Calculations on the (010) surface of Mn6N (C2/m) (ending in half a plane of Mn2N over 2 Mn) with r2SCAN yield a magnetic moment within the atomic spheres of the uppermost Mn atoms of 3.40 μ_B. Calculations on the (110) surface of C6H8CdN10O4 (C2/c) (ending in H over N) with r2SCAN+rVV10 yield a shift of the outer H atoms toward the vacuum, relative to the slab midplane of 0.18 Å. With r2SCAN, we obtain for the O6 Sr2 Ta1 Yb1 (101̄) surface (P2₁/c, No. 14) (O-terminated, with O and O beneath, from the bulk band edges) a CBM depth below vacuum of 4.59 eV. Calculations on the (001) surface of TaMoC (P4/nmm) (ending in TaC over Mo) with r2SCAN yield a work function φ of 3.98 eV. With r2SCAN+rVV10, we obtain for the (11-24) surface of KZnAs (P63/mmc) (ending in KZnAs over KZnAs) a γ_surf of 0.59 J/m². Calculations on the La4 O12 Ti3 (101̄1) surface (R3̄, No. 148) (O-terminated, with Ti beneath, from the bulk band edges) with r2SCAN yield a VBM depth below vacuum of 6.57 eV. With r2SCAN with HSE06 band edges, we obtain for Sr vacancy in Sr3MgPtO6 (R-3c) (remark: further charges may be stable) a charge-state transition level (2-/-) referenced to the VBM of 1.16 eV and a charge-state transition level (2-/-) under the CBM of 3.33 eV. With r2SCAN, we obtain for the Mg1 O1 Sc2 (101̄4) surface (R3̄m, No. 166) (Sc-terminated, with MgO beneath) a mean of the two principal surface stresses (tension positive) of 0.8 N/m.